Computed values

formula  space group  method  resistivity times mean free path along worst axis [×10⁻¹⁶ Ω m²]
Ca-In-Bi compound Ca₂In₄Bi₃  C2/m, #12  r2SCAN+rVV10  26.1